crystal, symmetry, system, functional, remark, result
SnGeSi4N8, Pm, +1.5% biaxial strain in the (001) plane, GGA-PBE, -, "hole mass (harmonic mean over directions) 1.232 m_e; energy relative to the unstrained cell 5.234 meV/atom; mean in-plane stress, positive in tension 4.767 GPa"
vanadium(III) oxychloride (VOCl), P2/c, -, SCAN, doubtful: the gap is so narrow that the bands may be inverted, hole mass (harmonic mean over directions) 3.266 m_e